First-principles data

formula	symmetry	system	method	remark	result
Ca2VO4Cl	Pbcm	N on O's site, site 8e at 0.46 0.23 0.62, in the growth that favours it most	r2SCAN with HSE06 band edges	-	formation energy with Fermi level in mid gap 2.14 eV
(101) monoclinic Bi2In4S9 surface	P2_1/m, #11	terminated by Bi over S	r2SCAN+rVV10	-	surface energy 0.4 J/m2
(110) cubic Zn8TeSe7 surface	F-43m, #216	terminated by Zn4TeSe3 over Zn4Se4, from the bulk band edges	r2SCAN	-	ionization potential 5.8 eV
β-mercury(II) sulfide	F-43m, #216	point defect Hg_i	r2SCAN+rVV10 with HSE06 band edges	further charges may be stable; From another starting structure this defect rearranged the whole cell, so a lower form exists, its energies are upper limits, and its levels may be wrong	transition level above valence band (+2/+1) 0.38 eV; transition level below conduction band (+2/+1) 0.01 eV; transition level above valence band (+1/0) 0.39 eV; transition level below conduction band (+1/0) 0.00 eV
antiperovskite Ca3PbO	Pm-3m	(110) surface, ending in half a plane of Ca over CaPbO	r2SCAN	-	outer atoms move out from slab middle (Ca) -0.38 Å
monoclinic Sr2TaN3	C2/c, #15	point defect O_N, Wyck. 8f, x/a = 0.17, y/b = 0.34, z/c = 0.37	HSE06	-	transition level above valence band (+1/0) 2.86 eV; transition level below conduction band (+1/0) 0.65 eV; transition level above valence band (0/-1) 3.16 eV; transition level below conduction band (0/-1) 0.35 eV
triclinic lutetium digermanate	P-1, #2	point defect N_O, atomic position 2i: 0.04, 0.9, 0.64	r2SCAN with HSE06 band edges	-	transition level above valence band (+3/+2) 0.59 eV; transition level below conduction band (+3/+2) 4.72 eV; transition level above valence band (0/-1) 2.14 eV; transition level below conduction band (0/-1) 3.16 eV
antiperovskite Mn3RhN	Pm-3m, #221	point defect V_Rh^{×}, under rhodium-rich conditions	r2SCAN	-	formation energy 1.8 eV
(001) orthorhombic praseodymium orthogallate surface	-	terminated by 2 O over O, from the bulk band edges	HSE06	4f levels left out	ionization potential 7.4 eV
monoclinic zirconium(IV) oxide	P2_1/c, #14	Sc_Zr-Si_Zr	HSE06	the host may rearrange around Sc_Zr–Si_Zr(+1); the host may rearrange around Sc_Zr–Si_Zr(+2)	transition level above valence band (+2/+1) 0.37 eV; transition level below conduction band (+2/+1) 4.84 eV
(001) orthorhombic MnAl2 surface	Cmcm, #63	terminated by MnAl2 over MnAl2	r2SCAN	-	moment within spheres of topmost atoms (Mn) 3.58 μB
ZnFe2(AsO4)2(OH)2	P21/c	(011) surface, ending in O over half a plane of Zn and OH	r2SCAN+U	-	surface energy 0.7 J/m2